Computed values

According to r²SCAN, Cs4KCuO2S (No. 123) has a calculated bandgap energy of 1.2 eV. According to GGA-PBEsol, the Ga3B2P3Sb2(11-20) surface (No. 160) (thickness t = 7.5 Å) has an E_vac − E_VBM of 4.9 eV. According to vdW-DF-C09, a neutral Ti vacancy (site 2 of 2) in TiNbC (R3m) (24-atom cell, from the pure elements) (remark: doubtful: it includes the strain energy of another functional's geometry) has a formation energy of 4.9 eV. At the SevenNet-l3i5 (machine-learned potential) level, the Ta8Ni(110) surface (No. 139) (thickness t = 13.5 Å) shows a γ_surf of 2.1 J/m². According to GGA-PBEsol, the Fe3PtNi2(110) surface (No. 123) (thickness t = 5.5 Å) has a magnetic moment per atom of 1.8 μB/atom. At the vdW-DF level, S substituting for O (next to 4 Lu) in Lu2Ir2O7 (Fd-3m) (1 in 28) shows an electronic DOS in a window of about ±0.4 eV centered on the Fermi energy of 0.433 states/eV per atom. According to MACE-MPA-0 (machine-learned potential), Ta3NbMn2Ru6 (No. 107) has a Hill shear modulus of 76.26 GPa, a Hill Young's modulus E_H of 204.4 GPa, an ω_max(Γ) of the simulation cell of 244.0 cm^-1, a mixing energy relative to Ta2MnRu3 and Nb2MnRu3 in the P4/mmm structure of -0.462 meV per atom, a Poisson's ratio from the Hill-averaged bulk and shear moduli of 0.340 and a longitudinal wave speed c_L in a polycrystal of 5.077 km/s. At the r²SCAN level, Fe4Pt3Ni (No. 123) shows a lattice constant a of 2.703 angstrom and a c of 14.56 angstrom.